DFT results

crystal	symmetry	functional	conduction-band effective mass at 9° from [10−1] [m0]	conduction-band effective mass at 22° from [101] [m0]	effective electron mass in the b direction [m0]
C5H12N2O3	P2/c	r²SCAN+rVV10	1.1	5.5	6.9